Q: What does MVS give for a (111)-oriented Mg2Sc6O surface (#225) (20.8 Å film)?
A: The DOS near EF (about ±0.2 eV) is 0.872 states/eV per atom.